Q: What does DD-PBE0 on HSE06 geometries give for Ru replacing Ti in rutile TiO2 (charge +2, spin 1, about C2 symmetry, nucleus: Ru with 6 O at 1.80 to 2.07 Å, part of the defect and with the most spin) (remark: transition-metal guests' couplings missed their lab check; the orbital term is left out, and may be large)?
A: The isotropic ¹⁰¹Ru hyperfine coupling a is 63.2 MHz and the axial ¹⁰¹Ru hyperfine coupling b (A∥ = a + 2b) is -14.6 MHz.